Calculated properties

Calculations on Au5Nb (No. 65) (+2% biaxial strain in the (001) plane, other dimensions held) with PET-OMat-S (machine-learned potential) yield a strain energy per atom of 12.07 meV per atom and a mean biaxial stress (tension positive) of 5.077 GPa.